Simulation summary

| Compound | observed | Theory | Theoretical density [g/cm3] | Decomposition energy (negative if stable) [meV atom⁻¹] | E_coh per atom [eV atom⁻¹] |
|---|---|---|---|---|---|
| 6H-rubidium magnesium trichloride | density 2.77 g/cm³ (6H, single crystal) | r2SCAN+rVV10 | 2.88 | -10 | 3.61 |